DFT results

tetragonal Fe1 Mn1 Pd6 (space group P4/mmm, tetragonal) was studied in DFT-PBE, where its volume equals 14.9 Å³ per atom. LiAlW2O8 (space group P2) (-1.5% biaxial strain in the (100) plane) was studied in DFT-PBE, where its longest distance from O to its first shell of neighbours equals 2.074 Å and its strain normal to the (100) plane equals 1.096 %.